Calculated properties

We ran r2SCAN meta-GGA on the (101) surface of Ta$_{2}$Rh in I4/mcm (11.9 Å film) and found that its nearest-neighbor distance averaged over all atoms is 2.604 Å, its film thickness t from the outermost nuclear positions is 10.26 Å and its minimum atomic pair distance r$_{min}$ is 2.512 Å. We ran r2SCAN meta-GGA on the (11$\bar{2}$0) surface of Hf$_{4}$GaSnN$_{2}$ in P$\bar{6}$m2 (6.4 Å film) and found that its nearest-neighbor distance averaged over all atoms is 2.300 Å, its film thickness t from the outermost nuclear positions is 5.550 Å and its minimum atomic pair distance r$_{min}$ is 2.078 Å. When a thin film exposing the (100) face of Ag$_{2}$Sn (about 7 Å thick, with Zr for the outermost Sn) is calculated with DFT (PBEsol), the nearest-neighbor distance averaged over all atoms is 2.822 Å, the vertical distance between the top and bottom atoms is 5.040 Å and the nearest-neighbour distance from a substitution site to the rest of the slab is 2.830 Å. When an isolated sheet of PbMn$_{2}$I$_{6}$ in C2/m (1 layer) is calculated with HSE06+D3, the nearest-neighbor distance averaged over all atoms is 2.956 Å, the vertical distance between the top and bottom atoms is 3.639 Å, the a-axis length is 4.266 Å and the unit-cell parameter b is 22.67 Å. When the (100) surface of AgCu4Al2 in I4/mmm (6.0 Å film) is calculated with r2SCAN meta-GGA (remark: doubtful: the cells may differ in a second way, such as a distortion that only some of them made, so their differences needn't come from the stated change), the nearest-neighbor distance averaged over all atoms is 2.478 Å, the film thickness t from the outermost nuclear positions is 4.821 Å and the minimum atomic pair distance r$_{min}$ is 2.418 Å. We ran HSE06 hybrid DFT on NaLiZnSe2 (010) in C2/m (slab thickness = 4.0 Å) and found that its nearest-neighbor distance averaged over all atoms is 2.441 Å, its film thickness t from the outermost nuclear positions is 2.233 Å and its minimum atomic pair distance r$_{min}$ is 2.305 Å. We ran r2SCAN meta-GGA on the (10-10) surface of CaPd2Sn in P63/mmc (7.9 Å film) and found that its nearest-neighbor distance averaged over all atoms is 2.713 Å, its film thickness t from the outermost nuclear positions is 6.155 Å and its minimum atomic pair distance r$_{min}$ is 2.612 Å. We ran r2SCAN meta-GGA on the (001) surface of PtPd$_{2}$Cu in Cmcm (7.6 Å film) and found that its nearest-neighbor distance averaged over all atoms is 2.611 Å, its film thickness t from the outermost nuclear positions is 5.793 Å and its minimum atomic pair distance r$_{min}$ is 2.571 Å.